Simulation summary

Within DD-r2SCAN, Cu on Ga's site in zinc-blende GaP in F-43m (in its lowest form at each charge) (remark: not checked against measurements) is found to have an algebraically smallest eigenvalue of Pij, the elastic dipole tensor, in the -1 charge state with EF at the valence-band edge (positive if the crystal expands) of -6.4 eV, a middle eigenvalue of the elastic dipole tensor, charge state -1, EF at the valence band maximum (positive for lattice expansion) of -1.2 eV and a maximum eigenvalue of the elastic dipole tensor Pij for q = -1 and EF = E_VBM (positive = expansive) of -1.2 eV.
Within r2SCAN+rVV10, the reaction Al-O + H2O → Al-OH + H-O of one molecule with one Al-O bond in amorphous phase of MgAl2O4 (single site picked for low TS energy, d(Al–O) = 1.84 Å, attacked Al coordination 5 O, leaving O coordination 2 Al + 1 Mg, angles to the bond at that O = 94°, 141°) (remark: a learned potential made the glass; other bonds change too; leaves out any barrier to the bond's final parting) is found to have a change in zero-point energy from the isolated gas molecule and empty glass to the transition state of 0.02 eV.
gaseous GaH2Br (name: bromodihydridogallium) was studied in binary-encounter-Bethe (BEB) theory on Hartree-Fock orbitals with an ωB97M-V threshold (remark: not checked against measurements), where its total electron impact ionisation cross-section at 100 eV equals 7.40 Å², its total electron impact ionisation cross-section at 200 eV equals 5.74 Å², its total electron impact ionisation cross-section at 500 eV equals 3.43 Å² and its total electron impact ionisation cross-section at 1000 eV equals 2.13 Å².
Within scalar-relativistic LDA, a single gas-phase pair of neutral Na and I atoms (pair energy minus the sum of the isolated-atom energies, lowest state found) (remark: not checked against measurements) is found to have an interatomic potential energy U(r) at r = 1.1 Å of 63.17 eV, an interatomic potential energy U(r) at r = 1.2 Å of 41.90 eV, an interatomic potential energy U(r) at r = 1.3 Å of 28.37 eV, an interatomic potential energy U(r) at r = 1.4 Å of 19.35 eV, an interatomic potential energy U(r) at r = 1.5 Å of 13.02 eV and an interatomic potential energy U(r) at r = 1.6 Å of 8.391 eV.
The etch step CF4(g) → CF3 (on 1 O and 1 Ti) + F (on 1 Ti) (CF4 breaking its C-F bond) on pristine anatase TiO2(001) (1.28 nm^2 surface supercell) was studied in ωB97M-V//r2SCAN+rVV10 (remark: not checked against measurements), where its binding energy of the reactant on the surface before reaction (negative if bound) equals -0.25 eV and its reaction energy from the separated reactants to the product equals -2.62 eV.
Within r2SCAN+rVV10 on rescaled rev-vdW-DF2 geometries, Pd_Al in Al3Sc(111) (Al/Sc-terminated, site depth 2.5 Å) (remark: the same calculation in rev-vdW-DF2 missed its lab check on pure metals) is found to have an energy to replace one aluminum atom with palladium using the elemental solids as reservoirs of -0.69 eV and an energy of segregation from the corresponding site 4.9 Å deep to this site (negative if favorable) of 0.19 eV.
a rutile TiO2/ZrO2 (110) superlattice (1 and 1 cation planes in turn, stress-free, space group Pc, the ideal rutile cell's axes a ≤ b, single domain at 0 K and fixed strain) was studied in PBEsol (remark: the same calculation in r2SCAN+rVV10 missed its lab check; the cell is polar, so this may be a frozen ferroelectric's response; undoped rutile TiO2 comes out much too soft), where its ⟨εs⟩ equals 61.7, its static εr normal to the layers equals 54.0, its static dielectric constant ε0 in the a direction equals 43.2, its static dielectric constant along b equals 43.2 and its static relative permittivity along the c axis equals 98.7.
Within r2SCAN molecular dynamics, the N knock-on in AlN (aluminum nitride) in P63mc (WZ, PKA coordinated by 4 Al, 192 atoms, 0 K, recoil ≈3° off a bond axis and away from that neighbor, 68° to a PKA→bonded neighbor vector, 106° to c, impact parameter b = 1.4 Å for N 4.1 Å downrange, single run, E_PKA = 22.6 eV) is found to have a kinetic energy of the primary knock-on atom at 2.55 fs of 21.21 eV, a kinetic energy of the primary knock-on atom at 3.83 fs of 20.01 eV, a kinetic energy of the primary knock-on atom at 5.14 fs of 18.69 eV, a kinetic energy of the primary knock-on atom at 7.88 fs of 15.50 eV, a kinetic energy of the primary knock-on atom at 11.63 fs of 10.90 eV and a kinetic energy of the primary knock-on atom at 17.96 fs of 8.29 eV.
Within r2SCAN+rVV10, the reaction CF3C2H4SH → C3H4F3S* + H* (by S-H scission) on clean Mo(110) (simulation cell cross-section 1.12 nm²) (remark: this method missed its lab check on barriers) is found to have an Ea from the adsorbed state of 0.18 eV and an apparent barrier (transition state vs. separated reactants) of -1.73 eV.
A Rh_{i} center in β-silicon nitride in P63/m (μ_tot(q = +2) = 1 μB, μ_tot(q = +1) = 2 μB) was studied in HISS (remark: a lower electronic state was found; such values missed their lab check), where its E_rel (q = +2, from the q = +1 geometry) equals 0.98 eV, its Huang–Rhys factor in charge state +2, starting from the geometry of charge state +1 equals 16, its effective harmonic phonon energy of the q = +2 potential energy curve in the +2/+1 configuration coordinate diagram equals 54 meV, its E_rel (q = +1, from the q = +2 geometry) equals 1.07 eV, its Huang–Rhys factor in charge state +1, starting from the geometry of charge state +2 equals 18 and its effective harmonic phonon energy of the q = +1 potential energy curve in the +2/+1 configuration coordinate diagram equals 51 meV.
Within ωB97M-V/SMD//B3LYP-D4, the sixth transition state in the aqueous cleavage of the Si-N bond of Si(NH2)2F-NHSiH3 (a cluster model of silicon nitride) by HF (4 further explicit waters, etchant at 1 mol/L, associative path; at this point: Si-N breaks) is found to have a Wiberg bond index (WBI) for the Si-N bond to the departing group of 0.15, a q_IAO(central Si) of 1.87 e and a partial charge on the leaving nitrogen from intrinsic atomic orbital analysis of -0.99 e.
SiBrI2 on Si-terminated tetragonal MoSi2(112) was studied in optB88-vdW//rev-vdW-DF2 (remark: the same calculation in rev-vdW-DF2 missed its lab check), where its formation energy ΔEf with respect to gaseous HBr, SiH4, HI and H2 equals -3.73 eV.
Within DD-RSH-CAM, a Pt_{Mg} center in MgO (magnesium oxide) in Fm-3m is found to have a full width at half maximum of the emission band at 300 K for hole capture at charge 0 of 0.88 eV.
Within r2SCAN-D4//ωB97X-D3(BJ), the reactant complex of the gas-phase reaction SiCl(CH3)3 + Si(O)(OSiH3)2 → Si(CH3)3(OSiCl(OSiH3)2) (singlet; second reactant: a molecular model of a silanone, which is an Si=O; surface modeled: silica) (remark: not checked against measurements) is found to have an enthalpy relative to the separated reactants at 298 K of -63.0 kJ mol⁻¹.
rock-salt Al0.67Sc0.33N with 18.8% Ge substitution and 6.25% compensating cation vacancies (both per cation site) (stress-free, Al20Sc16Ge9N48 SQS supercell, one configuration) was studied in LDA (remark: not checked against measurements), where its cell length a equals 4.215 Å.
Within B2GP-PLYP-D3(BJ)//ωB97X-D3(BJ), gaseous MoCl4(OiPr) (name: tetrachloro(isopropoxo)molybdenum) (remark: not checked against measurements; the ion is at best metastable) is found to have an adiabatic ionisation energy of 8.07 eV.
Within r2SCAN on r2SCAN+rVV10 geometries, a surface O atom (bonded to H and Ta, and to Ti of the adsorbate; 1.0 Å below the adsorbate-free surface's top heavy atom) beside the adsorbed product of the step O-H* + Ti(NMe2)4 → O-Ti(NMe2)3* + HNMe2 on amorphous Ta2O5 with a surface OH density of 4.7 nm⁻² (at a coverage of 0.79/nm²) (remark: one small patch, and a learned potential made the glass; the surface is metastable, as it has a lower form; the product may have lower forms) is found to have an atoms-in-molecules (AIM) charge on O in the ground state of -1.32 e and a Q_Bader of O (final state, incl. core-hole charge) of -0.98 e.
Within B2GP-PLYP-D3(BJ)//ωB97X-D3(BJ), dissociative electron ionisation of an isolated BCl2I molecule giving neutral BCl2, I⁺ and 2 outgoing electrons (remark: not checked against measurements) is found to have a thermochemical reaction threshold ΔE(0 K) of 13.65 eV.
Within PBE0-D3(BJ)//ωB97X-D3(BJ), the gas-phase dissociation Si(NMe2)2(OiPr) → Si(NMe2)(OiPr) + NMe2 (remark: not checked against measurements) is found to have a BDE at 0 K of 1.91 eV.
Within r2SCAN, a Ga atom (bonded to 4 O; 3.11 Å from the defect) at an O vacancy (charge +2; the missing O was bonded to 2 Ga and 1 Zn; nearest metals Ga at 2.3 Å, Zn at 2.4 Å, Ga at 2.4 Å, Ga at 3.1 Å and In at 3.5 Å) in InGaZnO4 (amorphous) (remark: not checked against measurements; a learned potential made the glass; without the cell's charged background, about 0.2 eV higher per unit of positive charge; with the core hole its sign may differ) is found to have an initial-state contribution to the Ga 1s binding energy shift from the average over Ga atoms in the defect-free film of 0.07 eV and an initial-state Ga 1s core-level binding energy shift relative to the same atom in the defect-free structure of 0.09 eV.
H2 adsorbed on amorphous SiO2 with 4.1 OH per nm², carrying the product of O-H* + RuCpEt(CO)2 → O-Ru(C5H5)(CO)2* + C2H6 (1.45 nm² cell) was studied in HSE06-D3(BJ)//r2SCAN+rVV10 (remark: not checked against measurements; one patch of a glass that a learned potential made; the precursor's own reaction is doubtful; the slab has a lower form), where its adsorption energy of the intact molecule, negative when bound equals -0.11 eV.
Within ωB97X-D3(BJ), gaseous TeO2Cl2 (name: dichlorodioxotellurium) is found to have a charge on the Te atom from Hirshfeld population analysis (HPA) of 0.80 e, a q_Hirshfeld per O atom of -0.36 e and a q_Hirshfeld per Cl atom of -0.04 e.
Within PBEsol, Pt_3 cluster supported on a WS2 monolayer (best structure from the search, no reaction with the substrate) (remark: the same calculation in r2SCAN+rVV10 missed its lab check; the program warned about an electronic state) is found to have a cohesive energy per atom of the adsorbed cluster, including its bonding to the surface, vs. free atoms (positive = bound) of 3.88 eV.
Within r2SCAN + one-dimensional multiphonon theory with HSE06 coupling, a Pd_{Ga} center in wurtzite gallium nitride (μ_tot(q = +1) = 2 μB, μ_tot(q = 0) = 3 μB) (remark: the carrier changes its orbital on the way; from an extrapolated curve; such values missed their lab check badly, and real capture can be far faster) is found to have a hole-capture cross section of the 0 charge state at 300 K, direct multiphonon process of 1.2e-16 cm².